a-HfO2 functionalized with OH at 6.7 groups/nm², surface Hf atom (bonded to 6 O, and to I of the adsorbate; 3.2 Å below the adsorbate-free surface's top heavy atom) beside reacted SiI4 (split into I3Si (on O) and I (on Hf)), adsorbate coverage of 0.84 per nm²
functional: r2SCAN ΔSCF on r2SCAN+rVV10 geometries
remark: its lab check passed, but had no case like this; one small patch, and a learned potential made the glass; other products may be lower; less sure for a transition metal in a compound
core-level Hf 4f7/2 binding-energy shift (relative to the substrate's own line): 0.31 eV
initial-state part of the Hf 4f7/2 shift (relative to the substrate's own line): 0.39 eV
final-state (screening) part of the Hf 4f7/2 shift (relative to the substrate's own line): -0.08 eV